Fe₆BSi₂ (P-62m)
functional: PBEsol
aggregate shear-wave velocity V_S: 3.720 km/s
Debye temperature from elastic wave velocities: 567.2 K

U2AsN2 (P-3m1)
functional: PBEsol
compression modulus: 148 GPa

cobalt molybdenum selenide CoMoSe₄ (P2/c)
functional: HSE06
theoretical energy band gap: 0.00 eV

ZnCs₂ClI₃ (Immm)
functional: r²SCAN
heat of formation: -1.50 eV per atom

magnesium mercury sulfide MgHg₂S₃ (Cc)
functional: r²SCAN
median optical excitation energy: 5.030 eV

Sr3CdO4 (Pm-3m)
functional: r²SCAN
volume: 16.2 Å^3/atom

W2C (Pnma)
functional: AM05
remark: doubtful: it includes the strain energy of another functional's geometry
heat of formation: -0.06 eV per atom
observed: W2C (hexagonal): formation enthalpy = -26.4 kJ/mol (298 K)

cadmium tin magnesium oxide CdSnMg₂O₄ (Pmm2)
functional: MACE-MPA-0 (machine-learned potential)
volume: 17.9 Å^3/atom

indium gallium aluminum phosphide In₂GaAl₂P₅ (I-4m2)
functional: MACE-MPA-0 (machine-learned potential)
compression modulus: 83 GPa

Cd₄Se₃Te (Cm), -1.2% biaxial strain parallel to (100)
functional: mBJ
electron effective mass m*: 0.17 m_0

intermetallic Nb₄Zn₃ (P6/mmm), same cell size and shape as Nb₄Al₃
functional: mBEEF
remark: doubtful
mean density of states in a window of roughly ±0.2 eV centred on E_F: 0.618 states/eV per atom

Zr12Cu3Ni (I4/mmm)
functional: HSE12s
theoretical energy band gap: 0.00 eV

intermetallic Pt₂Au (Fd-3m)
functional: r²SCAN
volume: 17.0 Å^3/atom

LiH₂I (P2₁/m), +1.5% biaxial strain parallel to (001)
functional: PET-MAD-S 1.6+D3(BJ) (machine-learned potential)
volume: 19.3 Å^3/atom

lithium zinc gallium sulfide LiZn₂GaS₄ (I-42m), -1.6% biaxial strain parallel to (100)
functional: B1WC
theoretical smallest valence-to-conduction band gap at the same k-point: 3.577 eV

cadmium strontium scandium oxide CdSrSc₄O₈ (P-31m)
functional: PBEsol
lowest optical phonon frequency at Γ (imaginary shown as negative): -153.4 cm-1

fluorite-type SnO₂
functional: TPSS
theoretical smallest valence-to-conduction band gap at the same k-point: 1.877 eV
observed: SnO2 (P42/mnm): band gap = 3.5 eV (approximate)

CaPb2Te2Se (Immm)
functional: PET-OMat-S (machine-learned potential)
remark: without LO-TO splitting
maximum zone-center phonon frequency (no LO-TO splitting): 171 cm-1

Sn₂SeTe (Pmn2₁), +1.6% strain applied along the [100] axis
functional: HSE06
theoretical smallest valence-to-conduction band gap at the same k-point: 1.100 eV

BiTeSe₃ (P2₁/m), pressurized to 6 GPa
functional: HSE06
mean density of states in a window of roughly ±0.2 eV centred on E_F: 0.090 states/eV per atom

intermetallic MoRuCoAl (Pmmm), same cell size and shape as TaRuCoAl
functional: HSEsol
theoretical energy band gap: 0.00 eV

VGe2 (P6222)
functional: MACE-MPA-0 (machine-learned potential)
heat of formation: -0.16 eV per atom

intermetallic Ti₂NbCu₃ (Amm2)
functional: r²SCAN
mean density of states in a window of roughly ±0.2 eV centred on E_F: 0.700 states/eV per atom

Ge₂N₂O (Imm2)
functional: PBEsol
static k value: 7.9

intermetallic Sc₄PdNi₃ (R-3m), -1% biaxial strain parallel to (0001)
functional: SOGGA
volume: 15.6 Å^3/atom

Al₂Cd₂Se₃Te₂ (P-3m1)
functional: PET-MAD-S 1.6+D3(BJ) (machine-learned potential)
volume: 26.9 Å^3/atom

silver gold aluminum sulfide AgAuAl₂S₄ (P222₁)
functional: r²SCAN
remark: doubtful: it includes the strain energy of another functional's geometry
heat of formation: -0.82 eV per atom

Hf₂SnS₅Te (P3m1)
functional: MS2
remark: doubtful: it includes the strain energy of another functional's geometry
heat of formation: -0.90 eV per atom

beryllium zinc selenide BeZn₃Se₄ (P-43m)
functional: HSE06
volume: 21.5 Å^3/atom

nickel indium tin antimonide Ni₄InSn₂Sb (Pmm2)
functional: HSE06
heat of formation: -0.17 eV per atom

intermetallic TiNb₂Mo₄ (R3m)
functional: PET-OMAD-S (machine-learned potential)
c11: 252.2 GPa
c12: 141.4 GPa
c13: 141.7 GPa
c33: 281.1 GPa
c44: -12.62 GPa

intermetallic Ta₅Nb₄ (I4/mmm)
functional: PBEsol
mean density of states in a window of roughly ±0.2 eV centred on E_F: 1.351 states/eV per atom